| Formula | Space group | Method | Remark | Result |
|---|---|---|---|---|
| Zn3In3As2PTe3 | Cm | HISS | - | orientationally averaged effective hole mass (harmonic average) 0.188 m₀; isotropic shear modulus μ (Hill approximation) 30.44 GPa; aggregate Young's modulus Y (VRH) 77.99 GPa; frequency of the highest optical mode at Γ in the computed cell 332.7 1/cm; mixing enthalpy with respect to R3m ZnInAsTe and R3m ZnInPTe 0.002 meV per atom; Poisson's ratio νH in the Hill approximation 0.281 |
| monoclinic AgAu₃Br₃I | Cm | mBEEF | doubtful | orientationally averaged effective hole mass (harmonic average) 2.436 m₀ |
| monoclinic I₂S₂Sn₃ | C2/m | DFT (r2SCAN) | - | orientationally averaged effective hole mass (harmonic average) 0.219 m₀; frequency of the highest optical mode at Γ in the computed cell 252.2 1/cm |
| Cd2TiSe2S2 | Fmm2 | LAK | - | orientationally averaged effective hole mass (harmonic average) 0.949 m₀ |
| monoclinic Bi₂FLuO₄ | C2/m | BEEF-vdW | - | orientationally averaged effective hole mass (harmonic average) 1.161 m₀ |
| tetragonal HfS₄Sr₂ | I4/mmm | DFT-PBEsol | - | orientationally averaged effective hole mass (harmonic average) 0.749 m₀; isotropic shear modulus μ (Hill approximation) 32.03 GPa; aggregate Young's modulus Y (VRH) 82.76 GPa; C11 141.8 GPa; C12 23.24 GPa |
| rhombohedral BiI₆K₂Li | R3 | WC | doubtful | orientationally averaged effective hole mass (harmonic average) 1.076 m₀ |
| trigonal Cl₆RbScZn | P312 | DFT-PBEsol | doubtful | orientationally averaged effective hole mass (harmonic average) 3.749 m₀ |
| orthorhombic AlCaGaTe₄ | Ama2 | DFT (r2SCAN) | - | orientationally averaged effective hole mass (harmonic average) 0.475 m₀; frequency of the highest optical mode at Γ in the computed cell 333.5 1/cm; mixing enthalpy with respect to Cccm CaAl₂Te₄ and Cccm CaGa₂Te₄ 1.444 meV per atom |
| triclinic Cl₅N₂P | P1 | rev-vdW-DF2 | doubtful | orientationally averaged effective hole mass (harmonic average) 4.915 m₀ |
| triclinic AsB₂K₆P₃ | P1 | BEEF-vdW | - | orientationally averaged effective hole mass (harmonic average) 1.205 m₀; mixing enthalpy with respect to C2/c K₃BP₂ and C2/c K₃BAs₂ 0.543 meV per atom |
| cubic Ba₂CdH₆ | Fm3̄m | vdW-DF3-opt2 | - | orientationally averaged effective hole mass (harmonic average) 0.339 m₀; isotropic shear modulus μ (Hill approximation) 25.72 GPa; aggregate Young's modulus Y (VRH) 62.94 GPa; C11 71.02 GPa; C12 21.45 GPa |
| monoclinic O₂P₂S₃Sr₂ | C2/m | DFT-PBEsol | - | orientationally averaged effective hole mass (harmonic average) 0.325 m₀ |
| monoclinic Br₆CsFr₂K₃ | C2/m | DFT-PBEsol | - | orientationally averaged effective hole mass (harmonic average) 1.314 m₀; isotropic shear modulus μ (Hill approximation) 6.45 GPa; aggregate Young's modulus Y (VRH) 16.67 GPa; frequency of the highest optical mode at Γ in the computed cell 114.1 1/cm; mixing enthalpy with respect to R3̄m FrKBr₂ and R3̄m CsKBr₂ 0.352 meV per atom; Poisson's ratio νH in the Hill approximation 0.293 |
| monoclinic AcAg₂LaSe₄ | P2/m | DFT (r2SCAN) | doubtful | orientationally averaged effective hole mass (harmonic average) 0.467 m₀ |
| monoclinic GaSe₂Y | Pm | PBEsol+SOC | - | orientationally averaged effective hole mass (harmonic average) 0.099 m₀ |
| tetragonal AgGeO₄Sc | I4̄ | TASK | - | orientationally averaged effective hole mass (harmonic average) 4.424 m₀ |
| cubic BiBr₃Sr₃ | Pm3̄m | SG4 | - | orientationally averaged effective hole mass (harmonic average) 0.274 m₀; isotropic shear modulus μ (Hill approximation) 16.32 GPa; aggregate Young's modulus Y (VRH) 40.61 GPa; C11 66.47 GPa; C12 6.41 GPa |
| BaSrZrS4 | P21/m | DFT (r2SCAN) | - | orientationally averaged effective hole mass (harmonic average) 1.414 m₀ |
| orthorhombic CaSe₃Sn₂ | Immm | DFT-PBEsol | - | orientationally averaged effective hole mass (harmonic average) 0.123 m₀; isotropic shear modulus μ (Hill approximation) 29.59 GPa; aggregate Young's modulus Y (VRH) 75.14 GPa; Poisson's ratio νH in the Hill approximation 0.270; longitudinal wave speed cL in a polycrystal 4.163 km/s |
| trigonal HgPbSSe | P3m1 | GLLB-SC | - | orientationally averaged effective hole mass (harmonic average) 0.726 m₀ |
| tetragonal GaLiS₄Zn₂ | I4̄2m | DFT (LDA) | - | orientationally averaged effective hole mass (harmonic average) 0.505 m₀ |
| tetragonal Cd₃MnSe₄ | P4̄2m | N12 | doubtful | orientationally averaged effective hole mass (harmonic average) 0.386 m₀ |
| monoclinic scandium aluminate | P2₁/m | vdW-DF-C09 | doubtful | orientationally averaged effective hole mass (harmonic average) 2.198 m₀ |